With SG4, we obtain for rubidium silver selenide (RbAgSe) (P4/nmm, No. 129) a lowest zone-center optical phonon frequency (negative if imaginary) of 34.99 cm-1.
Calculations on ordered InAs₀.₈Sb₀.₂ (Imm2, No. 44) with GFN1-xTB (tight binding) yield a lowest zone-center optical phonon frequency (negative if imaginary) of -30.50 cm-1.
Calculations on Au₂ZnSnS₃Te (Cm, No. 8) (on the lattice of Au2CdSnS3Te) with PET-MAD-S 1.6 (machine-learned potential) yield a lowest zone-center optical phonon frequency (negative if imaginary) of 34.41 cm-1.
Calculations on nickel silver silicide (NiAg₂Si) (I4/mmm, No. 139) with HSE06 yield a lowest zone-center optical phonon frequency (negative if imaginary) of -95.27 cm-1.
Calculations on Cd3Zn2Se2Te3 (Imm2) with Stillinger-Weber (force field) yield a lowest zone-center optical phonon frequency (negative if imaginary) of 42.38 cm-1.
With PBEsol, we obtain for Zn₂Hg₂SeTe₃ (P3m1, No. 156) (-1.6% biaxial strain in the (10-10) plane) a lowest zone-center optical phonon frequency (negative if imaginary) of 18.24 cm-1.
With WC, we obtain for WC-type zirconium monotelluride a lowest zone-center optical phonon frequency (negative if imaginary) of 200.7 cm-1.
With r²SCAN, we obtain for B1 zirconium nitride (-2.4% biaxial strain in the (111) plane) a lowest zone-center optical phonon frequency (negative if imaginary) of 505.1 cm-1.
With PET-OMAD-S (machine-learned potential), we obtain for magnesium gallium lead nitride (MgGa₂PbN₄) (I4̄2m, No. 121) (on the lattice of MgGa2SnN4) a lowest zone-center optical phonon frequency (negative if imaginary) of 127.0 cm-1.
With HSE06, we obtain for RuPt2 (P-3m1) a lowest zone-center optical phonon frequency (negative if imaginary) of 78.04 cm-1.
With PET-MAD-S 1.6 (machine-learned potential), we obtain for CsRb2KF4 (Imm2) a lowest zone-center optical phonon frequency (negative if imaginary) of -62.21 cm-1.
With PET-OMAD-S (machine-learned potential), we obtain for magnesium iridium rhodium silicide (Mg₃Ir₂RhSi₃) (P6̄2m, No. 189) a lowest zone-center optical phonon frequency (negative if imaginary) of 101.2 cm-1.